Calculated properties

1. BrO₄Sb₃ (P4/mmm): HSE06 (remark: doubtful) hole mass (harmonic mean over directions) 1.157 m_e
2. ordered Hg₀.₅Zn₀.₅Se₀.₂₅S₀.₇₅ (C2): r2SCAN hole mass (harmonic mean over directions) 0.222 m_e, highest zone-centre vibration of the computed cell 309.4 cm⁻¹, energy of mixing from HgZnS2 and HgZnSe2 in the I-42d structure 3.526 meV/atom
3. C₃Si₂Zr (Imm2): r2SCAN hole mass (harmonic mean over directions) 0.813 m_e
4. CaTlO6Br (P312): r2SCAN (remark: doubtful) hole mass (harmonic mean over directions) 4.043 m_e
5. Na₂LiRhH₆ (sodium lithium rhodium hydride) (P3̄m1): AM05 hole mass (harmonic mean over directions) 1.518 m_e, shear modulus (Hill average) 13.96 GPa, Young's modulus (Hill average) 33.59 GPa, elastic constant C11 48.46 GPa, elastic constant C12 9.41 GPa
6. Mg2CdC3N6 (C2/m): LDA hole mass (harmonic mean over directions) 0.957 m_e, highest zone-centre vibration of the computed cell 2146 cm⁻¹, energy of mixing from MgCN2 and CdCN2 in the R-3m structure 4.503 meV/atom
7. PtS₆SeTe (Cm): HSE06+D3(BJ) hole mass (harmonic mean over directions) 0.776 m_e, highest zone-centre vibration of the computed cell 367.3 cm⁻¹
8. GaNbO4 (P2/c): optPBE-vdW (remark: doubtful) hole mass (harmonic mean over directions) 2.221 m_e
9. calcium selenogallate (I422): optB88-vdW hole mass (harmonic mean over directions) 0.625 m_e
10. AgCu₂VSe₄ (silver copper vanadium selenide) (P4̄2m): mBEEF hole mass (harmonic mean over directions) 0.667 m_e
11. ordered Cs₀.₅Na₀.₅ZnP (P3̄m1): vdW-DF hole mass (harmonic mean over directions) 0.187 m_e
12. ordered Sr₀.₅Ca₀.₅W₀.₅Mo₀.₅O₄ (I4̄): mBJ (remark: doubtful) hole mass (harmonic mean over directions) 2.984 m_e
13. B₂NP (P4̄m2): MS2 hole mass (harmonic mean over directions) 0.307 m_e
14. BaSrAuSb (barium strontium gold antimonide) (F4̄3m): LDA hole mass (harmonic mean over directions) 0.230 m_e, shear modulus (Hill average) 21.09 GPa, Young's modulus (Hill average) 54.66 GPa, elastic constant C11 80.45 GPa, elastic constant C12 26.70 GPa
15. Sr5Sb2OTe (P4/mmm): r²SCAN+rVV10 hole mass (harmonic mean over directions) 0.267 m_e
16. Cd2HgZnS4 (R3m): PBEsol hole mass (harmonic mean over directions) 0.221 m_e, shear modulus (Hill average) 19.26 GPa, Young's modulus (Hill average) 52.49 GPa, elastic constant C11 91.53 GPa, elastic constant C12 47.69 GPa
17. Cs₃FO₄Te (P4̄3m): WC (remark: doubtful) hole mass (harmonic mean over directions) 2.622 m_e
18. HgZn2SSe2 (Cm): r²SCAN+D3(BJ)-ATM hole mass (harmonic mean over directions) 0.252 m_e
19. Cs₂KI₃ (cesium potassium iodide) (P3̄m1): r2SCAN hole mass (harmonic mean over directions) 1.504 m_e
20. ordered InTe₀.₂₅Se₀.₂₅S₀.₅ (Cm): HSE06+D3(BJ) hole mass (harmonic mean over directions) 0.276 m_e, shear modulus (Hill average) 16.35 GPa, Young's modulus (Hill average) 41.70 GPa, highest zone-centre vibration of the computed cell 301.7 cm⁻¹, Poisson's ratio (Hill average) 0.275
21. zinc carbodiimide (R3̄m): mBJ (remark: doubtful) hole mass (harmonic mean over directions) 0.987 m_e
22. Cl₂FrK₂ORb (I4mm): SCAN+rVV10 (remark: doubtful) hole mass (harmonic mean over directions) 1.620 m_e
23. CaGe₂O₇Zr (C2): r2SCAN (remark: doubtful) hole mass (harmonic mean over directions) 2.151 m_e
24. Hf2Ru3Sn (P-3m1): PBEsol (remark: doubtful: the gap is so narrow that the bands may be inverted) hole mass (harmonic mean over directions) 0.133 m_e
25. PbAg2Se2 (P-3m1): r2SCAN (remark: doubtful) hole mass (harmonic mean over directions) 0.773 m_e
26. CsCdGaCl₆ (cesium cadmium gallium chloride) (P312): PBEsol+D3(BJ) (remark: doubtful) hole mass (harmonic mean over directions) 8.608 m_e
27. NaSSeY (R3m): LDA hole mass (harmonic mean over directions) 0.481 m_e
28. F₄La₂O₂Sr (I4/mmm): r²SCAN+D3(BJ) hole mass (harmonic mean over directions) 4.718 m_e
29. Cd₄Mg₂SSe₃Te₂ (P1): PBEsol hole mass (harmonic mean over directions) 0.268 m_e, shear modulus (Hill average) 14.66 GPa, Young's modulus (Hill average) 39.87 GPa, highest zone-centre vibration of the computed cell 322.8 cm⁻¹, energy of mixing from MgCd2S2Te and MgCd2Se2Te in the Imm2 structure 1.222 meV/atom, Poisson's ratio (Hill average) 0.360
30. Ba3HfTi2O9 (P-3m1): LDA+U (remark: doubtful) hole mass (harmonic mean over directions) 1.158 m_e
31. RbIrS2 (R3m): PBEsol hole mass (harmonic mean over directions) 0.919 m_e, shear modulus (Hill average) 41.06 GPa, Young's modulus (Hill average) 104.6 GPa, elastic constant C11 165.1 GPa, elastic constant C12 60.21 GPa
32. Hf2SnSiO8 (I-4m2): PBEsol (remark: doubtful) hole mass (harmonic mean over directions) 3.817 m_e